1. LaCo2 (space group Fd-3m, #227): PBEsol+DMFT largest lasting magnetic moment of any d shell in the paramagnetic regime 0.380 Bohr magnetons, largest unscreened (instantaneous) d-shell local moment 1.490 Bohr magnetons
2. HfNb2Cr2N5 (space group R3m, #160), Co_Cr center (site 1 of 2), 1/8 substitution: PBEsol+DMFT largest lasting magnetic moment of any d shell in the paramagnetic regime 2.657 Bohr magnetons, largest unscreened (instantaneous) d-shell local moment 2.921 Bohr magnetons
3. ScMnGe (space group I4/mmm, #139): PBEsol+DMFT largest lasting magnetic moment of any d shell in the paramagnetic regime 3.314 Bohr magnetons, largest unscreened (instantaneous) d-shell local moment 3.527 Bohr magnetons
4. Ru4Co4Si3Ge (space group Pm, #6): PBEsol+DMFT largest lasting magnetic moment of any d shell in the paramagnetic regime 0.497 Bohr magnetons, largest unscreened (instantaneous) d-shell local moment 1.508 Bohr magnetons, quasiparticle mass renormalisation 1.550
5. MnIr7 (space group I4/mmm, #139): PBEsol+DMFT largest lasting magnetic moment of any d shell in the paramagnetic regime 2.623 Bohr magnetons, largest unscreened (instantaneous) d-shell local moment 3.059 Bohr magnetons
6. LuFe4B (space group P6/mmm, #191): PBEsol+DMFT largest lasting magnetic moment of any d shell in the paramagnetic regime 1.659 Bohr magnetons, largest unscreened (instantaneous) d-shell local moment 2.294 Bohr magnetons
7. chalcopyrite ZnSnAs2 (space group I-42d), V substituting for Sn, 1 in 8: PBEsol+DMFT largest lasting magnetic moment of any d shell in the paramagnetic regime 1.523 Bohr magnetons, largest unscreened (instantaneous) d-shell local moment 2.246 Bohr magnetons
8. CrCo2 (space group Cmcm), (010) surface, 6.4 Å film: PBEsol+DMFT largest lasting magnetic moment of any d shell in the paramagnetic regime 0.564 Bohr magnetons, largest unscreened (instantaneous) d-shell local moment 2.198 Bohr magnetons, quasiparticle mass renormalisation 1.766
9. AgMnO2 (space group C2/m, #12): PBEsol+DMFT (remark: not the ground state) largest lasting magnetic moment of any d shell in the paramagnetic regime 3.896 Bohr magnetons, largest unscreened (instantaneous) d-shell local moment 3.975 Bohr magnetons
10. TiMoPt2Al4 (space group Pmm2, #25): PBEsol+DMFT largest lasting magnetic moment of any d shell in the paramagnetic regime 0.370 Bohr magnetons, largest unscreened (instantaneous) d-shell local moment 1.808 Bohr magnetons, quasiparticle mass renormalisation 1.178
11. Co2PtNi8(001) (space group C2/m, #12), 10.7 Å slab: PBEsol+DMFT largest lasting magnetic moment of any d shell in the paramagnetic regime 1.749 Bohr magnetons, largest unscreened (instantaneous) d-shell local moment 1.922 Bohr magnetons
12. La2WMoC3 (space group Cm): PBEsol+DMFT largest lasting magnetic moment of any d shell in the paramagnetic regime 0.099 Bohr magnetons, largest unscreened (instantaneous) d-shell local moment 1.737 Bohr magnetons
13. Zr3Fe (space group P4/mmm, #123), Zn_Fe center, 1/8 substitution: PBEsol+DMFT largest lasting magnetic moment of any d shell in the paramagnetic regime 0.620 Bohr magnetons, largest unscreened (instantaneous) d-shell local moment 1.794 Bohr magnetons
14. Ba2TiNbO6 (space group Fm-3m, #225), neutral Ba_i center, simulation box of 30 atoms: PBEsol+DMFT largest lasting magnetic moment of any d shell in the paramagnetic regime 0.278 Bohr magnetons, largest unscreened (instantaneous) d-shell local moment 1.553 Bohr magnetons
15. NiCo2Se4(010) (space group C2/m, #12), 5.3 Å slab: PBEsol+DMFT largest lasting magnetic moment of any d shell in the paramagnetic regime 0.538 Bohr magnetons, largest unscreened (instantaneous) d-shell local moment 1.534 Bohr magnetons, quasiparticle mass renormalisation 1.750
16. HMnNiO3 (space group Cmc21, #36): PBEsol+DMFT largest lasting magnetic moment of any d shell in the paramagnetic regime 3.902 Bohr magnetons, largest unscreened (instantaneous) d-shell local moment 3.980 Bohr magnetons
17. MnNi5 (space group Cmmm, #65): PBEsol+DMFT largest lasting magnetic moment of any d shell in the paramagnetic regime 3.368 Bohr magnetons, largest unscreened (instantaneous) d-shell local moment 3.566 Bohr magnetons
18. disodium hexachloropalladate (space group R-3, #148): PBEsol+DMFT largest lasting magnetic moment of any d shell in the paramagnetic regime 0.037 Bohr magnetons, largest unscreened (instantaneous) d-shell local moment 1.069 Bohr magnetons
19. manganese(II) fluorosulfate (space group P-3, #147): PBEsol+DMFT largest lasting magnetic moment of any d shell in the paramagnetic regime 4.859 Bohr magnetons, largest unscreened (instantaneous) d-shell local moment 4.873 Bohr magnetons
20. B2 NiMn (space group Pm-3m), In substituting for Mn, 1 in 16: PBEsol+DMFT largest lasting magnetic moment of any d shell in the paramagnetic regime 3.658 Bohr magnetons, largest unscreened (instantaneous) d-shell local moment 3.787 Bohr magnetons
21. Ba3Cr2S6 (space group R-3c, #167): PBEsol+DMFT (remark: not the ground state) largest lasting magnetic moment of any d shell in the paramagnetic regime 3.174 Bohr magnetons, largest unscreened (instantaneous) d-shell local moment 3.377 Bohr magnetons
22. NbWO5 (space group C2/c): PBEsol+DMFT largest lasting magnetic moment of any d shell in the paramagnetic regime 0.087 Bohr magnetons, largest unscreened (instantaneous) d-shell local moment 1.395 Bohr magnetons, quasiparticle mass renormalisation 1.026
23. Co3PtNi2(001) (space group I41/amd, #141), 21.0 Å slab: PBEsol+DMFT largest lasting magnetic moment of any d shell in the paramagnetic regime 1.752 Bohr magnetons, largest unscreened (instantaneous) d-shell local moment 1.924 Bohr magnetons
24. CrPS3Te (space group C2/m, #12), two-dimensional crystal, 1-layer-thick film: PBEsol+DMFT largest lasting magnetic moment of any d shell in the paramagnetic regime 3.174 Bohr magnetons, largest unscreened (instantaneous) d-shell local moment 3.387 Bohr magnetons
25. ScVO3 (space group R-3, #148): PBEsol+DMFT largest lasting magnetic moment of any d shell in the paramagnetic regime 1.934 Bohr magnetons, largest unscreened (instantaneous) d-shell local moment 2.145 Bohr magnetons
26. L21 Co2FeAl, Pt_Fe center, 1/8 substitution: PBEsol+DMFT largest lasting magnetic moment of any d shell in the paramagnetic regime 2.602 Bohr magnetons, largest unscreened (instantaneous) d-shell local moment 2.809 Bohr magnetons
27. MnAgIn2Se4 (space group I-42m, #121): PBEsol+DMFT largest lasting magnetic moment of any d shell in the paramagnetic regime 4.191 Bohr magnetons, largest unscreened (instantaneous) d-shell local moment 4.253 Bohr magnetons
28. CrZn4(110) (space group I4/m, #87), 12.6 Å slab: PBEsol+DMFT largest lasting magnetic moment of any d shell in the paramagnetic regime 3.622 Bohr magnetons, largest unscreened (instantaneous) d-shell local moment 3.791 Bohr magnetons
29. Mn2IrSi(110) (space group F-43m, #216), 6.1 Å slab: PBEsol+DMFT largest lasting magnetic moment of any d shell in the paramagnetic regime 3.542 Bohr magnetons, largest unscreened (instantaneous) d-shell local moment 3.706 Bohr magnetons
30. ScNbO4 (space group C2/m), Al substituting for Sc, 1 in 6: PBEsol+DMFT largest lasting magnetic moment of any d shell in the paramagnetic regime 0.030 Bohr magnetons, largest unscreened (instantaneous) d-shell local moment 1.370 Bohr magnetons
31. NbWIr3Co3 (space group Amm2, #38): PBEsol+DMFT largest lasting magnetic moment of any d shell in the paramagnetic regime 0.312 Bohr magnetons, largest unscreened (instantaneous) d-shell local moment 1.716 Bohr magnetons
32. Ca2IrRh3 (space group R-3m): PBEsol+DMFT largest lasting magnetic moment of any d shell in the paramagnetic regime 0.120 Bohr magnetons, largest unscreened (instantaneous) d-shell local moment 1.176 Bohr magnetons, quasiparticle mass renormalisation 1.151